DFT results

1. RbBaHgBi [F-43m, no. 216], (110) surface, 8.9-Å-thick slab: HSE06 ionisation energy 3.06 eV
2. Al4Hf2ZrC6 [R3m, no. 160]: mBEEF density of states within about 0.4 eV of the Fermi energy 0.118 states/eV per atom
3. wurtzite magnesium selenide [P63mc, no. 186]: HSE06 computed largest E_g near the Fermi energy 3.639 eV, computed gap between the highest occupied and lowest unoccupied levels 3.639 eV; vs lab value: MgSe (zinc blende, F-43m): band gap = 4.05 eV (300 K)
4. CsAuSe3 [C2/c, no. 15], (100) surface, 9.1-Å-thick slab: HISS ionisation energy 5.51 eV
5. WMoS2Se2 [P3m1, no. 156], substitutional As impurity at the Se site (AsSe) (next to 3 Mo), on 1 of 8 sublattice sites: r²SCAN+D3(BJ) substitution energy 1.51 eV
6. ordered SiSe0.25S0.75 [P1, no. 1]: RPA@r²SCAN energy relative to the composition-weighted average of SiSe and SiS in their Cmc21 forms 7.524 meV atom⁻¹
7. IrCoAl2 [P4/mmm, no. 123], (110) surface, 6.2-Å-thick slab: PBEsol work function φ 5.02 eV
8. Sc5In2AlN8 [P2/m, no. 10], neutral Sc antisite on the In site (ScIn) (site 2 of 2), 32-atom simulation cell, with respect to the elemental phases: HSE06 (remark: doubtful: it includes the strain energy of another functional's geometry) formation energy E_f -4.76 eV
9. Sc6SbAs3S2 [P-1, no. 2]: r2SCAN density of states within about 0.4 eV of the Fermi energy 0.325 states/eV per atom
10. VWTaC3 [P3m1, no. 156], substitutional Cr impurity at the vanadium site (Cr_V), on 1 of 4 sublattice sites: HSE06 spin polarisation of the electronic states near the Fermi level 15.32 %, largest local magnetic moment (spin contribution) 2.545 Bohr magnetons
11. SrLaAg10 [Pmmm]: HISS density of states within about 0.4 eV of the Fermi energy 0.405 states/eV per atom
12. Pb3CdS2Se2 [R3m, no. 160], substitutional As impurity at the S site (AsS) (next to 3 Cd and 3 Pb), on 1 of 8 sublattice sites: PBEsol (remark: doubtful) total spin magnetic moment of the cell 0.491 Bohr magnetons, largest local magnetic moment (spin contribution) 0.072 Bohr magnetons
13. ReSeTe, substitutional As impurity at the Se site (AsSe) (site 1 of 2) in a sheet, on 1 of 12 sublattice sites: PBEsol (remark: doubtful) work function φ 4.84 eV
14. alpha-Sr2VO4 [I4/mmm]: vdW-DF magnetic moment per atom 0.12 μB per atom
15. Au4Ag3 [Immm, no. 71], (001) surface, 10.0-Å-thick slab: LDA computed bandgap energy 0.00 eV
16. ordered Sn0.5Ge0.5Se2 [C2/c, no. 15], isolated sheet, 2 layers thick: N12 ionisation energy 5.55 eV